DFT results

ordered SnGe0.5Si3.5C (space group #8) was studied in PET-OMat-S (machine-learned potential), where its V/N equals 18.8 Å³ per atom.

Within DFT (PBEsol), Ga substituting for Si (site 1 of 2) in 6R-CaSi2 (space group R-3m) (1 in 16) is found to have an a-axis length of 3.871 Å, a cell length c of 29.80 Å, an average distance from the impurity site to the 3 nearest atoms of 2.396 Å and a volumetric strain based on volume per atom of 0.746 %.

The (100) facet of HfSnO4 (hafnium tin oxide) (space group #65) (film thickness 13.7 Å) was studied in HSE06@PBE, where its EA equals 5.76 eV.

Within HSE06@PBE, a thin (11-20)-oriented layer of ordered Mg0.5Zn0.5Se (with a thickness of about 8 Å) is found to have a calculated Eg of 3.38 eV.

Within rSCAN, ScAuGe (scandium gold germanide) (space group #186) (remark: doubtful: the average over energy may be far from the value at the Fermi level itself, and can even change the other way) is found to have a D(E) averaged from about 0.4 eV below to about 0.4 eV above EF of 0.385 states/eV per atom.

SiCO4 (space group Cc) was studied in DFT (PBE) (remark: doubtful), where its harmonic mean of the directional hole effective masses equals 4.200 mₑ.

Within DFT (PBEsol), KCrSbAsS7 (space group #1) is found to have an electron effective mass m* of 0.64 mₑ.

Within DFT (PBE), the (11-20) surface of Ge3Si (space group P3m1) (8.0 Å film, hydrogen-capped) is found to have a VBM depth below vacuum of 4.74 eV.

Within DFT (PBEsol), a neutral Ge vacancy in Mg2GeSiO6 (space group R3) (40-atom cell) is found to have a mean outward relaxation of the nearest neighbours around the defect of 0.192 Å and a displacement d_max of the most displaced host atom of 0.324 Å.

orthorhombic cesium lead bromide (space group #62) was studied in DFT (PBE), where its formation energy per atom equals -1.42 eV per atom.

Within DFT (PBEsol), an atomically thin sheet of In2GaSe2S is found to have a VBM depth below vacuum of 6.05 eV.

Within rev-vdW-DF2, BSb (space group Fmm2) (remark: doubtful: the cell's symmetry or starting geometry may have kept it from a lower structure) is found to have a mean layer spacing of 3.921 Å.